Simulation summary

HSE06 predicts that the polar Pca2₁ phase of HfO2 with 3.12 cat.% Gd and 3.12 cat.% Nb (fully relaxed Hf30GdNbO64 supercell, one special quasi-random structure) (remark: not checked against measurements) has a direction-averaged optical permittivity of 4.45.
PBEsol gives monoclinic HfO2, space group P21/c, with La on 3.12% and Nb on 3.12% of cation sites (fully relaxed Hf30LaNbO64 supercell, one special quasi-random structure) (remark: not checked against measurements) a direction-averaged optical permittivity of 5.03.
r2SCAN+rVV10 gives monoclinic (P21/c) ZrO2 with Fe on 18.8% of the cation sites and compensating vacancies on 4.69% of the O sites (stress-free, one quasi-random Zr26Fe6O61 cell) (remark: not checked against measurements; an electronic state is unsure) a direction-averaged optical permittivity of 5.06.
r2SCAN+rVV10 predicts that polar orthorhombic (Pca21) Hf0.5Zr0.5O2 with Er on 18.8% of the cation sites and compensating vacancies on 4.69% of the O sites (stress-free, one quasi-random Hf13Zr13Er6O61 cell) (remark: not checked against measurements; the polar phase is strongly distorted; a more distorted form of the stress-free polar phase is lower) has a direction-averaged optical permittivity of 4.68.